Calculated properties

monoclinic FeGa₄MgO₈ (Cm, #8)
functional: r2SCAN+U
Curie–Weiss θ: -25 K